DFT results

TbNiSb2(100) surface (P4/nmm, No. 129), thickness t = 8.6 Å by HSE → calculated energy gap 0.00 eV
Li3As (Immm, No. 71) by r²SCAN → calculated energy gap 1.63 eV
Y2SnN(11-20) surface (P6_3/mmc, No. 194), thickness t = 8.7 Å by vdW-DF3-opt2 → calculated energy gap 0.00 eV
CuAgHgSiS4 (Pc, No. 7) by HSE → calculated energy gap 1.69 eV
ScGaAl2O6 (P-3m1), (10-10) surface, 10.9 Å film by HSE → calculated energy gap 4.02 eV
ScV2B6 (P6/mmm), (10-10) surface, 9.1 Å film by HSE → calculated energy gap 0.00 eV
double perovskite MgLa2RhO6(010) surface, thickness t = 5.6 Å by HSE → calculated energy gap 1.72 eV
TaW2Mo8(110) surface (C2/m, No. 12), thickness t = 12.4 Å by HSE → calculated energy gap 0.00 eV
Sc2SbBi (Pbcm), (010) surface, 10.8 Å film by N12 → calculated energy gap 0.00 eV
Ir3Cu4Al3(100) surface (P2/m, No. 10), thickness t = 22.5 Å by HSE → calculated energy gap 0.00 eV
VReCoPt (P2/m, No. 10) by HSE → calculated energy gap 0.00 eV
Pb12S10TeSe (C2/m) by HSE → calculated energy gap 0.89 eV
Ti8Pb3SiN4 (R-3m, No. 166) by HISS → calculated energy gap 0.00 eV
RuCo2Al3(110) surface (P4/mmm, No. 123), thickness t = 8.2 Å by HSE12 → calculated energy gap 0.00 eV
PdNi4(110) surface (I4/m, No. 87), thickness t = 8.0 Å by HSE03 → calculated energy gap 0.00 eV
ZrTi4Ir (C2/m), (100) surface, 8.1 Å film by HSE03 → calculated energy gap 0.00 eV
NiAlCu3 (Cm) by HISS → calculated energy gap 0.00 eV
LiCaGaF6 (P312), (11-20) surface, 5.1 Å film by r²SCAN → calculated energy gap 6.10 eV
ordered Sr0.5Ca2.5IrO6 (P1, No. 1) by r²SCAN (remark: doubtful: the cells may be in different spin or electronic states, so their differences needn't come from the stated change) → calculated energy gap 0.74 eV
CsKAgSb(110) surface (Ama2, No. 40), thickness t = 5.1 Å by r²SCAN+D3(BJ) → calculated energy gap 0.36 eV
ordered SrMg0.5Zn0.5(11-20) surface (R3m, No. 160), thickness t = 7.1 Å by GGA-PBEsol → calculated energy gap 0.00 eV
In2Al2AsSb3 (P1) by HSE → calculated energy gap 0.77 eV
ordered LaNiGe0.5Si0.5 (P-6m2, No. 187) by HSE → calculated energy gap 0.00 eV
MgZn4O5 (Immm), (010) surface, 8.5 Å film by HSE → calculated energy gap 2.84 eV; vs measured: Zn0.8Mg0.2O (alloy, wurtzite, P63mc): optical gap = 3.75 eV (film, 300 K, nominal composition, Mg fraction 0.1725 by EDX, Tauc plot of absorption)